DFT results

PtHgCl6 in C2/m, +1.5% uniaxial strain along [001] by HSE06+D3 → d_max from Hg to its first coordination shell 2.953 Å, mean strain normal to the load axis -0.447 %
BeHgMgS3 in Imm2 by HSE06 → d_max from Hg to its first coordination shell 2.536 Å